Simulation summary

compound	symmetry	method	result
LiRhS2	R-3m	PET-MAD-S 1.6 (machine-learned potential)	volume 15.9 Å³ per atom
MgHfO3	R32	DFT (PBEsol)	shear modulus (Hill average) 87.54 GPa; Young's modulus (Hill average) 221.0 GPa; elastic constant C11 255.5 GPa; elastic constant C12 127.2 GPa; elastic constant C13 64.40 GPa